First-principles data

Formula; Case; Theory; Remark; log10 of the uptake selectivity for Cu(111) over SiOCH (ratio of rates) at 150 °C; log10 of the uptake selectivity for Cu(111) over SiOCH (ratio of rates) at 250 °C; log10 of the uptake selectivity for Cu(111) over SiOCH (ratio of rates) at 350 °C
bare Cu(111) versus methylated amorphous SiO2 (a model of SiOCH), with 2.8 Si-CH3 and 1.4 OH per nm²; "initial uptake of RuO4 after the inhibitor trichloro(propyl)silane (100 Pa; a full layer wherever it stays), precursor at 10 Pa"; transition-state theory on rev-vdW-DF2//r2SCAN+rVV10 (no better than guessing on published processes); "this method missed its lab check on sticking probabilities; first steps on ideal surfaces, not a film's selectivity; one patch of a glass that a learned potential made; the slab may have a lower form; this approach missed its lab check on selectivity; uptake on Cu(111) is rough; uptake on SiOCH may be too low"; 13.8; 11.9; 10.6